At the DFT (PBE) level, ScInN2 (R-3m) shows a calculated bandgap of 1.85 eV.